RPBE//rev-vdW-DF2 gives the reaction [RuF5]2(g) + 11/2 SiH3N(CH3)2(g) → Ru2Si3(s) + 5/2 SiF4(g) + 11/2 CH3NCH2(g) + 11 H2(g) (remark: this method missed its lab check, putting depositions too far uphill) a reaction energy from total electronic energies of -15.11 eV, a ΔG_rxn (200 °C, each gas at 1 bar) of -23.54 eV, a ΔG_rxn (300 °C, each gas at 1 bar) of -25.02 eV and a ΔG_rxn (400 °C, each gas at 1 bar) of -26.52 eV.
optB88-vdW//rev-vdW-DF2 predicts that loss of one H atom from adsorbed CHNH2 to the surface, forming CHNH* and H*, on Si-terminated MoSi2(112) in the tetragonal phase (remark: the same calculation in rev-vdW-DF2 missed its lab check; the surface itself rearranges) has an activation energy (E_a) relative to the adsorbed reactant state of 1.00 eV.